DFT results

crystal; space group; method; mass density [g cm⁻³]; mean nearest-neighbour distance [angstrom]; a-axis lattice constant [angstrom]; b-axis lattice constant [angstrom]; cell length c [angstrom]; lattice angle β of the conventional cell [degrees]
Cu3Pt2Ag3; C2/m; DFT (r2SCAN); 12.70; 2.700; 9.388; 5.592; 5.400; 123.5